First-principles data

- HfV3In2C2 (space group P3m1): PBEsol bulk elastic modulus 150 GPa
- La2Ru2SnSi (space group P4mm, No. 99): MACE-MPA-0 (machine-learned potential) stiffness matrix element C44 18.13 GPa, ν_VRH 0.275, longitudinal wave velocity of the polycrystalline aggregate 3.671 km s⁻¹, vt (polycrystal) 2.044 km s⁻¹, Debye temperature ΘD from the average sound velocity 237.2 K
- UPt2Sn (space group P6_3/mmc, No. 194): PBEsol a 4.129 angstrom, cell length c 11.43 angstrom
- Sc2SbS (11-20) (space group R3m, No. 160), 7.4 Å thick film: HSE06 (remark: doubtful: it includes the strain energy of another functional's geometry) surface energy 0.9 J/m²
- Cs2KHSe2O8 (space group C2/m, No. 12): HSE06 formation energy -1.3 eV per atom
- Ti5Co4Al (space group P4/mmm): EAM (force field) (remark: doubtful: it relaxed to a cell whose proportions differ from the given one's by over 8%; without LO-TO splitting) top zone-centre optical mode 299 cm⁻¹
- CsO3Br (space group R3m, No. 160): PBEsol mean atomic volume 20 A^3/atom
- Zr2Ti5N7 (space group I4/mmm, No. 139), point defect W_Ti (site 3 of 3), x_W = 10%: v2-sregTM average DOS within approximately ±0.4 eV of the Fermi level 0.405 states/eV per atom
- Al4P3As (space group P3m1), (11-20) surface, 7.8 Å film: r²SCAN surface energy 0.9 J/m²
- beta-MoGe2: MS2 average DOS within approximately ±0.4 eV of the Fermi level 0.205 states/eV per atom
- La2O (space group P4/mmm), C substituting for O, 1 in 8: PBEsol ΔE_sub 5.9 eV
- TaPtS2Se2 (space group Cm, No. 8), 2D form, layer count 4: rev-vdW-DF2 average DOS within approximately ±0.2 eV of the Fermi level 0.582 states/eV per atom
- Hf9TiIn2 (space group P4/mmm, No. 123), point defect H_i (q = 0), 24 atoms per supercell, pure elements as reference: mBEEF (remark: doubtful: it includes the strain energy of another functional's geometry) defect formation energy -0.6 eV
- TiBi4 (space group P4/mcc, No. 124): PBEsol a 6.959 angstrom, cell length c 5.811 angstrom, ρ 10.43 g/cm^3, average nearest-neighbour interatomic distance 2.936 angstrom, closest atom–atom distance 2.905 angstrom
- LaCoBC (space group Cc, No. 9): r²SCAN (remark: doubtful: the average over energy may be far from the value at the Fermi level itself, and can even change the other way) average DOS within approximately ±0.4 eV of the Fermi level 0.587 states/eV per atom
- Hf2Ge (space group I4/mcm), Sb substituting for Ge, 1 in 8: PET-OMAD-S (machine-learned potential) ΔE_sub 0.9 eV
- In2PAs (11-20) (space group P-6m2, No. 187), 7.7 Å thick film: HSE06 (remark: doubtful) workfunction 5.7 eV
- CaPtSiGe2 (100) (space group I4mm, No. 107), 4.4 Å thick film: LDA (remark: doubtful: it includes the strain energy of another functional's geometry) surface energy 1.1 J/m²
- Ca2PdZn7 (space group P-4m2, No. 115), point defect B_i (q = 0), 30-atom host supercell: optB86b-vdW average DOS within approximately ±0.4 eV of the Fermi level 0.427 states/eV per atom
- TiSn3S7Se (space group Pm): rev-vdW-DF2 formation energy -0.7 eV per atom
- AcLaTl2Se4 (space group P2/m, No. 10): HSE06 computed bandgap energy 2.3 eV
- Cd2Zn3O5 (space group R-3m, No. 166), point defect Hg_Cd, substituted fraction x = 1/8: vdW-DF2 (remark: doubtful: it includes the strain energy of another functional's geometry) ΔE_sub 2.3 eV
- Mg6ZnAl (space group C2/m), neutral Mg-on-Al antisite, 32-atom cell: SCAN average DOS within approximately ±0.4 eV of the Fermi level 0.381 states/eV per atom
- Sr2Sn (001) (space group Pnma, No. 62), 10.0 Å thick film: SOGGA (remark: doubtful: it includes the strain energy of another functional's geometry) surface energy 0.6 J/m²